Computed values

crystal	system	theory	remark	energy relative to the wurtzite phase [meV per formula unit]
Zn-Sn codoped zincblende GaN with 12.5% and 12.5% of the cations replaced, respectively	stress-free, Ga36Zn6Sn6N48 SQS supercell, one configuration	DFT (PBEsol)	not checked against measurements	-13.3
(Be, Ge) co-doped layered hexagonal GaN with 4.17% Be and 4.17% Ge on the cation sites, layers held flat	stress-free, Ga44Be2Ge2N48 SQS supercell, one configuration	DFT (PBEsol)	not checked against measurements	457.0
Sr-Hf codoped zincblende GaN with 8.33% and 8.33% of the cations replaced, respectively	stress-free, Ga40Sr4Hf4N48 SQS supercell, one configuration	DFT (PBEsol)	not checked against measurements	25.9
zincblende Zn0.67Mg0.33O with 4.17% Si and 4.17% charge-compensating vacancies on the cation sublattice	stress-free, Zn28Mg16Si2O48 SQS supercell, one configuration	HSE06 on r²SCAN+rVV10 geometries	not checked against measurements	46.3
ZnO, layered hexagonal, buckling suppressed by constraint, Al dopant on 12.5% and compensating V_cation on 6.25% of cation sites	stress-free, Zn39Al6O48 SQS supercell, one configuration	DFT (r2SCAN)	not checked against measurements	68.4
(Mg, Ge) co-doped layered hexagonal GaN with 8.33% Mg and 8.33% Ge on the cation sites, layers held flat	stress-free, Ga40Mg4Ge4N48 SQS supercell, one configuration	DFT-LDA	not checked against measurements	425.9
layered hexagonal AlN alloyed with Dy (25% of the cation sublattice), flat layers imposed	stress-free, Al36Dy12N48 SQS supercell, one configuration	DFT (PBEsol)	not checked against measurements	204.8
zinc-blende AlN co-doped with 2.08% Hf on the cation sublattice and 2.08% C on the anion sublattice	stress-free, Al47HfCN47 SQS supercell, one configuration	DFT (PBEsol)	not checked against measurements	51.3
(Ga, Gd) co-doped layered hexagonal AlN with 4.17% Ga and 4.17% Gd on the cation sites, layers held flat	stress-free, Al44Ga2Gd2N48 SQS supercell, one configuration	DFT (PBEsol)	not checked against measurements	207.4
halite-type ZnS with cadmium replacing 41.7% of the host cations	stress-free, Zn28Cd20S48 SQS supercell, one configuration	HSE06 on r²SCAN+rVV10 geometries	the same calculation in r2SCAN+rVV10 missed its lab check	439.0
h-BN-like bulk ZnO (layers kept flat) with 4.17% of the cations replaced by Na and 2.08% of the O atoms removed for charge compensation	stress-free, Zn46Na2O47 SQS supercell, one configuration	r²SCAN+rVV10	not checked against measurements	81.9
(Be, Ti) co-doped layered hexagonal AlN with 8.33% Be and 8.33% Ti on the cation sites, layers held flat	stress-free, Al40Be4Ti4N48 SQS supercell, one configuration	r²SCAN+rVV10	not checked against measurements	159.4
zinc blende GaN with Sr on 4.17% of the cation sites and Zr on 4.17% of the cation sites	stress-free, one quasi-random Ga44Sr2Zr2N48 cell	HSE06 on r²SCAN+rVV10 geometries	not checked against measurements	42.9
halite-type ZnO with calcium replacing 16.7% of the host cations	stress-free, Zn40Ca8O48 SQS supercell, one configuration	DFT-LDA	the same calculation in r2SCAN+rVV10 missed its lab check	125.2
(Li, Sc) co-doped layered hexagonal ZnO with 16.7% Li and 16.7% Sc on the cation sites, layers held flat	stress-free, Zn32Li8Sc8O48 SQS supercell, one configuration	DFT-LDA	not checked against measurements	26.6
Ca-Sn codoped zincblende GaN with 4.17% and 4.17% of the cations replaced, respectively	stress-free, Ga44Ca2Sn2N48 SQS supercell, one configuration	r²SCAN+rVV10	not checked against measurements	28.6